First-principles data

Task: estimate the DFT (PBEsol) result for Na2LiAu3C6 [R32].
Answer: K_0 39 GPa

Task: estimate the HSE06 hybrid DFT result for CdY2ScC [P4/mmm].
Answer: K_0 83 GPa

Q: What does vdW-DF-cx give for SrPb2O2Cl2 [C2/m]?
A: The K_0 is 27 GPa.

Task: estimate the MACE-MPA-0 (machine-learned potential) result for ordered Sn0.4Ge0.3Si0.3 [Imm2].
Answer: K_0 59 GPa

Task: estimate the HSE06 hybrid DFT result for TiAgZnAl [F-43m].
Answer: K_0 115 GPa

Task: estimate the PET-OMat-S (machine-learned potential) result for Ge7Sn9 [P3m1].
Answer: K_0 42 GPa

Q: What does PET-MAD-S 1.6 (machine-learned potential) give for K2LaBiTe4 [P2/m]?
A: The K_0 is 27 GPa.

Q: What does PET-OMat-S (machine-learned potential) give for ordered W1.5Mo1.5Ru [P-4m2]?
A: The K_0 is 263 GPa.